Calculated properties

r2SCAN+rVV10 predicts that the point defect S_Se⁰ (site 2 of 2) in monoclinic Sn₂S₃Se (space group Cm, No. 8) (24-atom host supercell, chemical potentials taken from the elemental phases) (remark: doubtful: it includes the strain energy of another functional's geometry) has a defect formation energy of -0.25 eV.

DFT-PBEsol predicts that orthorhombic NbTiSi₄(110) (space group F222, No. 22) (film thickness 4.1 Å) has a work function Φ of 4.20 eV.

r2SCAN+SOC gives zinc-blende BiTl(110) (film thickness 4.8 Å) a valence band maximum below the vacuum level of 4.14 eV.

DFT-r2SCAN gives a sheet of MoS2 a valence band maximum below the vacuum level of 6.09 eV.